First-principles data

Calculations on germanium (Ge) in Fd3̄m ((111)[112̄] shear superimposed on a constant hydrostatic tensile stress of 2 GPa, other stress components relaxed, stress and strain relative to the hydrostatic state) with r²SCAN yield an enthalpy of deformation (1.4% strain in shear) of 0.6 meV/atom, an enthalpy of deformation (3.5% strain in shear) of 4.0 meV/atom, an enthalpy of deformation (7% strain in shear) of 15.4 meV/atom, an enthalpy of deformation (10.5% strain in shear) of 33.3 meV/atom, an enthalpy of deformation (14% strain in shear) of 56.7 meV/atom and an enthalpy of deformation (17.5% strain in shear) of 84.3 meV/atom.
With r²SCAN, we obtain for tantalum metal (Ta) in Im3̄m ([111] tensile test under a steady hydrostatic tensile preload of 2 GPa, otherwise free to deform, stress and strain zeroed after preloading) a H(ε = 1%) − H(ε = 0) in tension of 1.1 meV/atom, a H(ε = 2.5%) − H(ε = 0) in tension of 6.8 meV/atom, a H(ε = 5%) − H(ε = 0) in tension of 26.5 meV/atom, a H(ε = 7.5%) − H(ε = 0) in tension of 55.6 meV/atom and a H(ε = 8.8%) − H(ε = 0) in tension of 71.6 meV/atom.